Computed values

Calculations on the H impurity in a Σ7 [-111](321) symmetric tilt boundary of FCC Ir (solute in interstitial positions, 1.21 per nm² of boundary area) with DFT-r2SCAN yield a shortest H–Ir interatomic distance of 1.73 angstrom, a Bader charge on the hydrogen solute of -0.04 e and an additional expansion perpendicular to the boundary plane vs. the clean boundary of 0.03 angstrom.
Calculations on an O atom (neighbours Ga at 1.80 Å (which has 4 O), Ga at 1.85 Å (4 O), Zn at 2.11 Å (4 O); 2.68 Å from the defect) at an O vacancy holding one H (charge -1; as H on metal; the missing O was bonded to 2 Ga and 1 Zn; nearest metals Ga at 1.4 Å, Ga at 2.1 Å, Zn at 2.6 Å, Ga at 2.9 Å and Ga at 3.1 Å) in a-InGaZnO (In:Ga:Zn = 1:2:1) with DFT-r2SCAN (remark: such values missed their lab check; a learned potential made the glass; it may ionize in a larger cell; metals trap two of the electrons, and in HSE06 such forms are almost never as stable as charge +1) yield a C_Q (e²qQ/h) of ¹⁷O of 5.75 MHz and an EFG tensor asymmetry of 0.37.
With G0W0@ωB97X-D3(BJ)//ωB97X-D3(BJ), we obtain for gaseous TiCl3(NHMe) (name: trichloro(methylamido)titanium) (remark: not checked against measurements) a binding energy of occupied level 1, counted from the highest, with levels of like energy grouped of 10.2 eV, a binding energy of occupied level 2, counted from the highest, with levels of like energy grouped of 11.4 eV, a binding energy of occupied level 3, counted from the highest, with levels of like energy grouped of 11.9 eV, a binding energy of occupied level 4, counted from the highest, with levels of like energy grouped of 12.0 eV, a binding energy of occupied level 5, counted from the highest, with levels of like energy grouped of 12.4 eV and a binding energy of occupied level 6, counted from the highest, with levels of like energy grouped of 12.5 eV.
With RPBE on rescaled r²SCAN geometries, we obtain for a free-standing 1.17 nm thick (001) film of MoSi2 (I4/mmm) (9 atomic layers, both faces Si-terminated and cut 1.29 Å above the next Mo layer, with 9.7 N atoms/nm² adsorbed in an ordered layer on the top face) (remark: not checked against measurements) a surface binding energy per adsorbed N atom with respect to ½ N2 (negative if favourable, not ZPE-corrected) of -0.18 eV.